Simulation summary

beryllium-doped ZnO, hexagonal BN-like polymorph with planarity enforced, 8.33% cation-site doping, epitaxial constraint: wurtzite-phase (0001), biaxial strain -3%, single quasirandom configuration, Zn44Be4O48 by r²SCAN+rVV10 (remark: the same calculation in HSE06 missed its lab check) => calculated electronic band gap (counting any defect levels) 1.36 eV
Sc-substituted wurtzite ZnO (cation-site fraction 8.33%) with compensating cation vacancies (cation-site fraction 4.17%), zero pressure, single Zn42Sc4O48 SQS realization, uniform (no nucleation or domain walls) switching through the layered hexagonal structure by HSE06 on r²SCAN+rVV10 geometries => calculated electronic band gap (at the transition state) 2.99 eV
AlN (wurtzite), Li content 8.33% and V content 8.33% of cation sites, zero pressure, single Al40Li4V4N48 SQS realization, uniform (no nucleation or domain walls) switching through the layered hexagonal structure by r²SCAN+rVV10 (remark: a structure has almost no gap, so the k-mesh may be too coarse) => calculated electronic band gap (at the transition state) 0.03 eV
monoclinic (P21/c) Hf0.5Zr0.5O2 with La on 6.25% of the cation sites, Ce on 3.12% of the cation sites and compensating vacancies on 1.56% of the O sites, stress-free, one quasi-random Zr15Hf14La2CeO63 cell by HSE06 on r²SCAN+rVV10 geometries (remark: not checked against measurements) => calculated electronic band gap (counting any defect levels) 3.61 eV
a (110) superlattice of perovskite CaTiO3 and CaHfO3, 1 and 1 cation planes in turn, stress-free, space group P21/c by DD-PBE0 on r²SCAN+rVV10 geometries (remark: not checked against measurements) => calculated electronic band gap 5.32 eV
sphalerite-structure GaN:Nd (25 at.% of cations), zero stress, one Ga36Nd12N48 special quasirandom structure (SQS) by HSE06 on r²SCAN+rVV10 geometries (remark: this method missed its lab check; 4f levels left out) => calculated electronic band gap (counting any defect levels) 2.57 eV
SnSSe/ZrSe2 heterobilayer (top/bottom) in AbC/AcB stacking, upper layer Se-Sn-S bottom to top, site order bottom to top, uppercase = anion, coherently strained layers by optB86b-vdW (remark: not checked against measurements) => calculated electronic band gap 0.36 eV
ZrO2 (tetragonal, P42/nmc) with 3.12% of the anions replaced by Se, σ = 0, Zr32O62Se2 supercell by DFT (LDA) (remark: not checked against measurements; the tetragonal cell is distorted, and is tetragonal only on average) => calculated electronic band gap (counting any defect levels) 2.02 eV